- BeZn2CdSe4 (P-42m), on the lattice of BeZn2CdS4: DFT (r2SCAN) (remark: without LO-TO splitting) highest-frequency Γ mode without LO–TO splitting 566 cm-1
- Zr4RhGa (I422): DFT (PBEsol) ρ(300 K) 69.1 μΩ·cm
- MgCdZn2O4 (Pmm2, no. 25): DFT (r2SCAN) volume 12.8 Å^3/atom
- BaCdTiSe4 (P4/nbm, no. 125): SevenNet-0 (machine-learned potential) second-order elastic constant C44 7.23 GPa, VRH Poisson's ratio 0.310, longitudinal sound velocity vl (polycrystalline) 2.570 km/s, vt (polycrystal) 1.349 km/s, Debye characteristic temperature from elastic data 140.7 K